| formula | space group | theory | result |
|---|---|---|---|
| Ca3NbAs3O | Pnma | DFT-r2SCAN | NN Nb–O separation 1.90 angstrom; NN Ca–O separation 2.36 angstrom; NN Nb–As separation 2.43 angstrom |
| Au7Sn | C2/m | DFT-r2SCAN | Au–Au nearest-neighbor distance 2.90 angstrom; NN Au–Sn separation 2.94 angstrom |
| CaGa2Br8 | C2/m | r²SCAN+rVV10 | NN Ga–Br separation 2.29 angstrom; NN Ca–Br separation 2.89 angstrom |
| Y3Mg2Pd3 | P6_3/mcm | DFT-r2SCAN | NN Y–Pd separation 2.82 angstrom; Mg–Mg nearest-neighbor distance 2.90 angstrom |